Calculated properties

| Formula | Symmetry | System | Functional | Remark | Result |
|---|---|---|---|---|---|
| low-density amorphous InGaZnO₄ (4.75 g/cm³) | - | O atom (neighbours Ga at 1.86 Å (which has 4 O), Zn at 1.99 Å (4 O), In at 2.13 Å (5 O); 1.7 Å from the defect) at an O vacancy (charge +2; the missing O was bonded to 1 In, 1 Ga and 1 Zn; nearest metals Zn at 2.0 Å, In at 2.3 Å, Ga at 2.9 Å, Zn at 3.2 Å and Ga at 3.3 Å), 1 eV broadening, energy scale calibrated to ZnO's measured peak | r²SCAN with a full core hole | not checked against measurements; a learned potential made the glass | O K-edge σ_abs at peak 1 of 3 1.04 Mb; σ_abs at O K-edge peak 2 of 3 0.47 Mb; peak absorption cross section σ_peak at the oxygen K edge (3rd peak out of 3) 0.45 Mb |
| Nb-doped 180° (010) domain wall (Nb on the Hf site) in the polar orthorhombic Pca2_1 phase of HfO₂ | - | with the tetragonal pattern reversed and the polar layers in register, which is locally Pbca, charge +1, defect at (0, 0, 0) of the non-polar parent's cell, one defect per 53 Å² of wall | HSE06 on r²SCAN+rVV10 geometries | not checked against measurements; uncorrected for its images' field, which can attract the wall | domain-wall binding energy of the defect (positive = bound) -0.006 eV; magnitude of the defect energy difference between the two domains 0.000 eV |
| hydroxylated α-cristobalite SiO₂(101) (single silanols, 4.9 OH/nm²) | - | O atom (in Cl3H2HfO2Y; bonded to 2 H and Y) of the adsorbed product of the step Y-O-H* + HfCl4 → Y-O-HfCl3* + HCl (earlier: YCp3 binds at O-H and loses Cp as CpH, then H2O replaces the grafted group's Cp with OH, releasing CpH (twice)), coverage 0.61 per nm² | HSE06 ΔSCF on r²SCAN+rVV10 geometries | not checked against measurements; one OH had gained or lost an atom beforehand, which the equation doesn't show; the product may have lower forms | O 1s BE shift from O with 2 bonded H neighbors in H₂O vapor -0.01 eV |
| ceria (CeO2) | Fm-3m | Cl on O's site | DFT (r2SCAN) | - | Q_Bader(Cl), q = +1 -0.60 e |
| elementary step CH₃CNCH₂* + * → CH₂CNCH₂* + H* on θ-CuAl₂(001) with Al termination | - | - | RPBE//rev-vdW-DF2 | - | Ea from the adsorbed reactant 1.32 eV |
| amorphous In-Ga-Zn oxide (In:Ga:Zn = 3:1:1) | - | O atom (neighbours Zn at 1.85 Å (which has 4 O), In at 2.09 Å (5 O), In at 2.19 Å (4 O), Zn at 2.42 Å (4 O); 2.55 Å from the defect) at an O vacancy holding one H (charge +1; as H on metal; the missing O was bonded to 2 In and 1 Zn; nearest metals In at 1.9 Å, In at 2.2 Å, Zn at 3.0 Å, Ga at 3.2 Å and In at 3.7 Å) | DFT (r2SCAN) | not checked against measurements; a learned potential made the glass; includes a lasting rearrangement of the glass; without the cell's charged background, about 0.2 eV higher per unit of positive charge; with the core hole its sign may differ | O 1s binding energy shift without final-state effects, relative to the O average in the defect-free film 0.42 eV; initial-state oxygen 1s core-electron binding energy minus that of the same atom without the defect 0.53 eV |
| solid Zr(C9H19O4Si2)2(OSiMe3)2 (C9H19O4Si2 has SMILES C[Si](C)(C)OC(=O)C=C([O-])O[Si](C)(C)C) | - | molecular crystal, space group C2/c, 2 formula units per primitive cell | r²SCAN+rVV10//rev-vdW-DF2 | the same calculation in rev-vdW-DF2 missed its lab check on differences between like compounds; the volume may be wrong, to judge by measurements | static energy of sublimation ΔE_sub, phonons and molecular vibrations excluded 161.5 kJ mol⁻¹; ΔH_sub(298 K) 156.8 kJ mol⁻¹ |
| MoSi₂ | I4/mmm, #139 | Cuᵢ diffusion | PBEsol on r²SCAN geometries | not checked against measurements; may not be converged with the cell's size | dissolution energy of Cu at the rate-limiting saddle point (reference: bulk copper) 6.36 eV |
| one CO molecule on free-standing monolayer h-BN with a triangular nine-atom hole (six B and three N) whose 9 rim atoms each carry one H | - | in its physisorption well on the way out | HSE06-D3(BJ) on r²SCAN+rVV10 geometries | - | computed gap between the highest occupied and lowest unoccupied states at Γ for a sheet supercell of 96 atoms 5.17 eV |
| a-Si₃N₄ surface bearing 4.3 NH₂ groups and 4.3 NH groups per nm² | - | reaction N-H* + HfCl4 → N-HfCl3* + HCl at a full inhibitor layer of benzotriazole (bound by benzotriazole + NH2* → C6H4N3* + NH3; 3.4 per nm²), less one molecule per cell,, 1.16 nm² cell, gas at 10 Pa | transition-state theory on r²SCAN+rVV10 | not checked against measurements; from a constrained structure, not a true saddle; its edge-sharing tetrahedra may be unusually reactive; one patch of a glass that a learned potential made; the slab has a lower form; with estimated vibrations | common logarithm of the net per-site reaction rate in s⁻¹ at 150 °C, competition from other reactions ignored -2.6; common logarithm of the net per-site reaction rate in s⁻¹ at 250 °C, competition from other reactions ignored -1.2; common logarithm of the net per-site reaction rate in s⁻¹ at 350 °C, competition from other reactions ignored -1.1 |
| reaction Ru(hfac)* + O* → Ru* + CF3C(O)2CHC(CF3)O* on Ru(0001) | - | hfac: hexafluoroacetylacetonate | harmonic transition-state theory on optB88-vdW//rev-vdW-DF2 | the same calculation in rev-vdW-DF2 missed its lab check on barriers; the saddle is only one stage's, and another may be higher; a lower path, on which other bonds change too, may exist; the barrier may be far too high, as the path may not begin at the reactant's lowest pose; DFT didn't follow the whole path | log10 of the site-normalized forward rate constant in s⁻¹ at unit coverages, 200 °C -10.4; log10 of the site-normalized forward rate constant in s⁻¹ at unit coverages, 300 °C -6.3; log10 of the site-normalized forward rate constant in s⁻¹ at unit coverages, 400 °C -3.3; log10(k_rev/s⁻¹) at 300 °C, per site at unit coverages 3.1 |
| gas-phase ion-pair formation e⁻ + RuCp(CO) → Ru(CO)⁺ + Cp⁻ + e⁻ | - | - | ωB97M-V//ωB97X-D3(BJ) | not checked against measurements; unsure, as CCSD(T) disagrees | Eth (thermochemical, 0 K) 9.18 eV |
| free pair of neutral magnesium and arsenic atoms | - | lowest electronic state found, the interaction energy over the bare nuclei's repulsion | scalar-relativistic r²SCAN | not checked against measurements | screening function at r = 0.5 Å 0.0701; screening function at r = 0.6 Å 0.0494; screening function at r = 0.7 Å 0.0339; screening function at r = 0.8 Å 0.0230; screening function at r = 0.9 Å 0.0160; screening function at r = 1 Å 0.0114 |
| beryllium interstitial in amorphous Al₂O₃ | - | charge 0, mean over cells' lowest sites | DFT (r2SCAN) | this method missed its lab check; a learned potential made the glass | distance from Be to its nearest neighbor 1.57 Å |
| a shorted capacitor of polar (Pca21) Hf0.5Zr0.5O2 (001) between Mo(110) electrodes | - | 8 cation planes thick, ordered alloy, bcc Mo strained to fit the film, abrupt single-domain model, polarization counted from cubic fluorite, with 1 O removed for each outermost cation at its top interface, at the top electrode | TASK on r²SCAN+rVV10 geometries | the same calculation in r2SCAN+rVV10 missed its lab check; includes any change in the interface's bonding | electron barrier with polarization pointing away from the electrode minus that with it pointing toward the electrode 1.14 eV |
| single Na atom on unsupported monolayer hexagonal BN with one B vacancy at 4% equibiaxial tensile strain | - | where it lands, in a periodic sheet of 71 atoms | r²SCAN+rVV10 | - | HOMO level, with the atom-side vacuum level as zero -5.44 eV; E_LUMO vs. vacuum level on the side with the atom -4.02 eV |